Simulation summary

DFT-r2SCAN gives BaCdV2O7 (Pnma) an electron effective mass m* of 6.40 mₑ.